At the DFT-r2SCAN level, VSeSN3Cl2 (P-1) (remark: doubtful: it includes the strain energy of another functional's geometry) shows a ΔH_mix relative to VS2N3Cl2 (P-1) and VSe2N3Cl2 (P-1) of -15.76 meV per atom.